amorphous multicomponent oxide with In, Ga and Zn cations in a mole ratio of 2:3:1, Zn atom (bonded to 4 O; 2.94 Å from the defect) at an O vacancy (charge 0; the missing O was bonded to 1 In and 2 Ga; nearest metals Ga at 1.6 Å, In at 1.7 Å, Ga at 2.2 Å, Zn at 2.9 Å and In at 3.1 Å) / HSE06 on r²SCAN geometries (remark: such values missed their lab check; a learned potential made the glass) / ⁶⁷Zn NQCC (C_Q): 20.8 MHz
bare AlN(10-10), ordered monolayer of the phosphonic acid C18H39O3P (R-PO(OH)2 → RPO3H* + H*, R = octadecyl, H* on a surface anion), 2.59 molecules per nm², 2 per cell / BEEF-vdW on rev-vdW-DF2 geometries (remark: not checked against measurements; protons moved, so the layer isn't quite the equation's product) / energy of reaction per attached molecule starting from the unfunctionalised substrate and the gas (negative if downhill): -7.39 eV
α-aluminium oxide (R3̄c, rhombohedral), substitutional zirconium on the aluminum site complexed with substitutional carbon on the oxygen site, defect charge 0, electron spin 1/2, point symmetry ~C1 / PBEsol on HSE06 geometries / net spin magnetization summed over all Al sites: 0.03 electrons / net spin magnetization summed over all C sites: 0.69 electrons / net spin magnetization summed over all O sites: 0.20 electrons / net spin magnetization summed over all Zr sites: 0.08 electrons
amorphous In-Ga-Zn oxide (In:Ga:Zn = 1:3:6), Zn atom (with a share of the trapped electrons; neighbours O at 1.92, 2.01 and 2.16 Å; nearest metal Zn at 2.43 Å; 1.52 Å from the defect) at an O vacancy (charge 0; the missing O was bonded to 1 Ga and 3 Zn; nearest metals Zn at 1.5 Å, Ga at 2.2 Å, Zn at 2.4 Å, Zn at 2.6 Å and Ga at 3.1 Å) / HSE06 ΔSCF on r²SCAN geometries (remark: not checked against measurements; a learned potential made the glass; it may ionize in a larger cell) / Zn 2p XPS binding energy shift vs. the mean over Zn atoms in the defect-free film: -0.72 eV
amorphous multicomponent oxide with In, Ga and Zn cations in a mole ratio of 1:2:1, O atom (bonded to 1 In, 1 Ga and 1 Zn; 2.89 Å from the defect) at an O vacancy holding one H (charge -1; as H on metal; the missing O was bonded to 2 Ga and 1 Zn; nearest metals Ga at 1.4 Å, Ga at 2.1 Å, Zn at 2.6 Å, Ga at 2.9 Å and Ga at 3.1 Å) / LAK on r²SCAN geometries (remark: such values missed their lab check; a learned potential made the glass; it may ionize in a larger cell; metals trap two of the electrons, and in HSE06 such forms are almost never as stable as charge +1) / C_Q(¹⁷O): 5.12 MHz
α-cristobalite SiO2(101) with 4.9 single silanols per nm², gain peak (mostly the scissor of NH2 bonded to N and Ru) in the infrared difference spectrum (after less before, reacting groups only, field normal to the surface, 20 cm-1 line width) of the step O-Ru(EtCp)* + N2H4 → O-Ru(NHNH2)* + EtCpH (earlier: Ru(EtCp)(dmpd) binds at O-H and loses dmpd as Hdmpd; dmpd = 2,4-dimethylpentadienyl), 1.6 nm² cell / r²SCAN+rVV10 (remark: such values missed their lab check in r2SCAN+rVV10; the product may have lower forms) / harm. freq.: 1629 cm^-1
rutile stannic oxide (P4₂/mnm, tetragonal), substitutional palladium on the tin site, ground-state configuration in each charge state / r2SCAN meta-GGA (remark: not checked against measurements) / relaxation volume of the defect with charge 0: -4.2 Å³ / dE_f/dε for biaxial strain in the (001) plane, tension positive, q = 0: 70 meV/% / strain derivative of the defect formation energy under uniaxial tension along [100], charge state 0: 14 meV/%
aqueous conversion of [Hf(C2O4)2(OH)2(H2O)]²⁻ (pentagonal bipyramidal, singlet, ligand bound by 4 carboxyl O) to [Hf(C2O4)2(OH)2]²⁻ (octahedral, singlet, ligand bound by 4 carboxyl O), balanced by liquid water; ligand, in any protonation state: oxalate / r²SCAN-D4/SMD//B3LYP-D4 with no outer waters (remark: not checked against measurements) / change in standard Gibbs free energy at 25 °C: -1.8 kJ mol⁻¹
MoF₆ adsorbate on bixbyite Y₂O₃(111) bearing 3.1 bridging F per nm² from fluorination, adsorbed without dissociation, 0.52/nm² / rev-vdW-DF2//r²SCAN+rVV10 (remark: not checked against measurements; partly dissociated, with a bond stretched by over 18%; a bond of the surface opens) / ΔE_ads (negative means binding): -2.42 eV
adsorbed Si₃H₈ on the silicon-terminated (110) surface of Mo₃Si already bearing 3.7 N(CH₃)₂ per square nanometer, A = 1.35 nm² / rev-vdW-DF2 (remark: this method missed its lab check on clean surfaces; the layer rearranges into a higher form than its reference, and a lower one may exist; an adsorbate has partly split; the search may have missed a lower arrangement of the layer) / binding energy to the surface (negative if bound): -1.52 eV
clean Mo(110), Mo atom (bonded to 4 N, and to 3 Mo of the surface) of intact adsorbed Mo(NMe2)4, surface coverage 0.89 nm⁻² / r²SCAN on r²SCAN+rVV10 geometries (remark: partly dissociated, with a bond stretched by over 18%) / Bader effective charge of molybdenum in the ground state: 1.11 e / Bader charge of Mo with the core hole (hole charge included): 0.72 e / Bader electron gain ΔN of the adsorbate in response to core ionization (overestimates the transferred charge): 1.21
amorphous-phase ZrSiO₄, reaction Si-O + H2 → Si-H + H-O of one molecule with one Si-O bond, 1.61 Å Si–O bond, the one site taken for a low TS, attacked Si neighbours 4 O, leaving O neighbours 1 Si and 1 Zr, 126° to the bond, TS configuration / r²SCAN+rVV10 (remark: a learned potential made the glass; other bonds change too; the attacked bond doesn't fully break) / net Bader charge of the silicon atom under attack: 3.22 e / Bader charge of the leaving oxygen: -1.47 e / Bader charge on the attacking H atom of the molecule: -0.52 e / Bader charge on the transferred H atom: 0.69 e